compound	symmetry	case	method	calculated energy band gap [eV]	expt.
CdK4As2	R-3m	-	an optimally tuned hybrid with spin-orbit coupling	1.72	-
Mg16B144PN15	R3m	-	r2SCAN meta-GGA	1.86	-
monazite-type LaAsO4	P21/c	-	DD-r²SCANH with spin-orbit coupling	7.79	-
Hf3GeO8	I-42m	-	G0W0 with spin-orbit coupling	6.90	-
Ag3YP2S8	C2/c	-	HSE06 hybrid DFT	2.98	-
Bi3InCs4	P2_1/c	ISPIN = 1	r²SCAN+rVV10	0.44	-
Bi2Ge3Se6	R3m	-	HSE06 hybrid DFT	0.00	-
SnHgAg2Se4	Pmn2_1	start: HSE06	GW (G₀W₀@HSE06)	0.61	-
half-Heusler SnPdTi	F-43m	-	r2SCAN meta-GGA	0.55	-
SnAg2Te2Se	Cmc2_1	-	r²SCANh	0.64	-
AlGeO3	P-31m	-	an optimally tuned hybrid with spin-orbit coupling	6.33	-
Nb2ZrBa3O9	P-3m1	-	HSE06 hybrid DFT	0.00	-
SnPb4Te5	R-3m	-	HSE06 with spin-orbit coupling	0.12	Pb0.8Sn0.2Te (alloy, Fm-3m): band gap = 0.21 eV (300 K, p-type, electrolyte contact, near-surface region, capacitance-voltage extrapolation)
Mg4Hg4Si8P15N	P1	-	r²SCANh	2.00	-
CdNi2La2	Cmmm	-	r²SCAN+rVV10	0.00	-
SnHgAg2Te4	I-4	-	HSE06 hybrid DFT	0.50	-